Calculated properties

a-In-Zn-O (cation ratio In:Zn = 5:1), In atom (with a share of the trapped electrons; neighbours O at 2.09, 2.11, 2.16 and 2.19 Å; nearest metal Zn at 2.98 Å; 2.12 Å from the defect) at an O vacancy (charge 0; the missing O was bonded to 3 In and 1 Zn; nearest metals In at 2.1 Å, Zn at 2.1 Å, In at 2.1 Å, In at 2.4 Å and In at 3.8 Å) by r2SCAN (remark: a learned potential made the glass; it may ionize in a larger cell) -> gain of s electrons in the atom's sphere (relative to the same atom without the defect) 0.07
amorphous InGaZnO4 of low density (5.24 g/cm³), In atom (with a share of the trapped electrons; neighbours O at 2.10, 2.19, 2.34 and 2.63 Å; nearest metal Zn at 2.86 Å; 2.0 Å from the defect) at an O vacancy with one H 3.1 Å away (charge -1; as H on metal; the missing O was bonded to 1 In, 2 Ga and 1 Zn; the metals nearest to the vacant site are Zn at 1.6 Å, In at 2.0 Å, Ga at 2.3 Å, In at 3.2 Å and Ga at 3.4 Å) by r2SCAN (remark: a learned potential made the glass; it may ionize in a larger cell; metals trap two of the electrons, and in HSE06 such forms are almost never as stable as charge +1) -> gain of s electrons in the atom's sphere (relative to the same atom without the defect) 0.17
amorphous In-Ga-Zn oxide (In:Ga:Zn = 3:2:1), In atom (with a share of the trapped electrons; neighbours O at 2.13, 2.21, 2.41 and 2.52 Å; nearest metal In at 2.87 Å; 5.37 Å from the defect) at interstitial H (charge -1; as a hydroxyl; nearest metals Ga at 2.3 Å, Zn at 2.6 Å, In at 2.7 Å, Ga at 2.7 Å and Ga at 3.0 Å) by r2SCAN (remark: a learned potential made the glass; it may ionize in a larger cell; metals trap two of the electrons, and in HSE06 such forms are almost never as stable as charge +1) -> gain of s electrons in the atom's sphere (relative to the same atom without the defect) 0.15
amorphous indium gallium zinc oxide with an atomic ratio of In:Ga:Zn = 3:1:2, In atom (with a share of the trapped electrons; neighbours O at 2.10, 2.14, 2.21 and 2.22 Å; nearest metal Zn at 3.10 Å; 1.92 Å from the defect) at an O vacancy (charge 0; the missing O was bonded to 3 In; nearest metals In at 1.9 Å, In at 1.9 Å, In at 2.3 Å, Zn at 3.5 Å and Zn at 3.5 Å) by r2SCAN (remark: a learned potential made the glass) -> gain of s electrons in the atom's sphere (relative to the same atom without the defect) 0.07
a-Ga-Zn-O (cation ratio Ga:Zn = 1:2), Zn atom (with a share of the trapped electrons; neighbours O at 1.97, 2.00 and 2.03 Å; nearest metal Ga at 2.37 Å; 2.61 Å from the defect) at interstitial H (charge -1; as a hydroxyl; nearest metals Zn at 2.4 Å, Zn at 2.5 Å, Zn at 2.6 Å, Zn at 2.6 Å and Ga at 3.2 Å) by r2SCAN (remark: a learned potential made the glass; metals trap two of the electrons, and in HSE06 such forms are almost never as stable as charge +1; includes a lasting rearrangement of the glass) -> gain of s electrons in the atom's sphere (relative to the same atom without the defect) 0.08
a-Ga-Zn-O (cation ratio Ga:Zn = 1:1), Ga atom (with a share of the trapped electrons; neighbours O at 1.85, 1.87 and 2.02 Å; nearest metal Ga at 2.55 Å; 1.7 Å from the defect) at an O vacancy (charge 0; the missing O was bonded to 2 Ga and 1 Zn; nearest metals Ga at 1.5 Å, Ga at 1.7 Å, Ga at 3.5 Å, Ga at 3.6 Å and Zn at 3.6 Å) by r2SCAN (remark: a learned potential made the glass; includes a lasting rearrangement of the glass) -> gain of s electrons in the atom's sphere (relative to the same atom without the defect) 0.08
a-In-Ga-O (cation ratio In:Ga = 3:1), Ga atom (with a share of the trapped electrons; neighbours O at 1.85, 1.88 and 1.95 Å; nearest metal In at 2.96 Å; 3.04 Å from the defect) at interstitial H (charge -1; as a hydroxyl; nearest metals Ga at 2.3 Å, In at 2.6 Å, In at 2.8 Å, Ga at 3.0 Å and In at 3.3 Å) by r2SCAN (remark: a learned potential made the glass; the structure isn't a minimum in HSE06; it may ionize in a larger cell; metals trap two of the electrons, and in HSE06 such forms are almost never as stable as charge +1; includes a lasting rearrangement of the glass) -> gain of s electrons in the atom's sphere (relative to the same atom without the defect) 0.16